First-principles data

compound; space group; system; theory; remark; result
In2Ti2O7; C2/m, No. 12; -; a fit to the RPA's screening (on r2SCAN's bands); -; screening wavenumber 1.34 Å⁻¹
Mg32Rh31AgSi32; Cm, No. 8; -; r2SCAN; -; ΔEf -0.72 eV/atom
Sn6SiO8; P6_3mc, No. 186; -; HSEsol; -; computed band gap 2.39 eV
Sn2Te5; C2/m, No. 12; -; r2SCAN; -; ΔEf -0.10 eV/atom
spinel ZnGa2O4; Fd-3m, No. 227; -; r2SCAN+rVV10; -; ΔEf -2.06 eV/atom
FeGaTeO6; P-31c; -; HSE06; -; ΔEf -1.40 eV/atom
CaMg24Zn3Ni4O32; I4/mmm, No. 139; -; r2SCAN+U; -; cell volume per atom 9.5 A^3/atom
SrMg4Pd2; P42/mnm; (100) surface; RPBE; -; "RPBE adsorption energy of H -0.35 eV; CO adsorption energy (RPBE) -0.658 eV; ΔE_H* − ΔE_CO* from RPBE 0.31 eV"
CaHgO2; R-3m, No. 166; neutral mercury vacancy (V_Hg), Hg-rich; r2SCAN; -; E_f 3.53 eV
Cs2NiAs2; Cmcm, No. 63; -; r2SCAN; -; ΔEf -0.55 eV/atom
Sr7AgRu8F48; P-1, No. 2; -; r2SCAN; the magnetic order is undecided; net magnetization 0.27 μB per atom
BiTaO4; Pnna; interstitial H; r2SCAN, against HSE06's band edges; -; "donor ionization energy 0.93 eV; acceptor transition level relative to the valence band maximum 3.52 eV; deepest defect transition level, from the nearer of the VBM and CBM 0.93 eV; H⁺ interstitial formation energy at the top of the valence band (chemical potential from H2 gas) -2.04 eV"
HfMn; Fd-3m, No. 227; -; r2SCAN; -; "maximum local moment m_max 3.19 Bohr magnetons; saturation magnetization 0.00 T; magnitude of the spin polarization at the Fermi level 2 %"
Cr3GaC2; P6_3/mmc, No. 194; -; r2SCAN; -; "maximum local moment m_max 1.86 Bohr magnetons; saturation magnetization 0.41 T; magnitude of the spin polarization at the Fermi level 13 %; FM stabilisation energy against the most favourable competing order -37 meV per magnetic atom"
CuAlOSe; P4/nmm, No. 129; -; HSE06; -; net magnetization 0.00 μB per atom
AlNbO4; Cm, No. 8; -; HSE06; -; ΔEf -2.80 eV/atom
alpha-CsReO4; I4_1/amd, No. 141; -; DD-r2SCANH with spin-orbit coupling; -; computed band gap 8.16 eV
C49 ZrSi2; -; temperature: 1600; PET-MAD, by classical dynamics; -; average coefficient of linear thermal expansion between 300 K and 1600 K from MD simulations using a universal machine-learning potential 12.1 ×10⁻⁶ K⁻¹
ZrNb3C4; R-3m, No. 166; -; r2SCAN; -; "crystallographic density Dx 7.44 g/cm^3; E_hull (compound itself excluded from the hull) 9 meV atom⁻¹; cohesive energy 7.67 eV/atom; total DOS at the Fermi energy 0.34 per eV per atom"
Ba3ScN3; P63/m; -; HSE06; -; "computed direct band gap 0.96 eV; computed Eg (with SOC) 0.93 eV"
stannite CuZn2GaSe4; -; -; r2SCAN; -; net magnetization 0.00 μB per atom
TaMo; Pm-3m, No. 221; -; r2SCAN+rVV10; -; "crystallographic density Dx 13.95 g/cm^3; E_hull (compound itself excluded from the hull) -8 meV atom⁻¹; cohesive energy 7.37 eV/atom; total DOS at the Fermi energy 0.56 per eV per atom"
Y4CN; R-3m, No. 166; -; r2SCAN; -; "shear modulus 30 GPa; Young's modulus E 80 GPa"
VNi2Ir; I-4m2; -; r2SCAN; -; ΔEf -0.33 eV/atom